Computed values

| crystal | theory | result |
|---|---|---|
| orthorhombic SrCO3 (001) with a cubic RbMnF3 (111) overlayer | r2SCAN+rVV10 | work of separation (WoS) 0.843 J m⁻²; shortest nearest-neighbor distance across the interface 2.02 Å; interface dipole 2.01 eV |
| P6322 Ni3N(10-11) on P63/mmc Zr3Al3C5(0001) | r2SCAN+rVV10 | work of separation (WoS) 4.12 J m⁻²; shortest nearest-neighbor distance across the interface 2.01 Å; contact potential difference V_CPD 1.68 eV |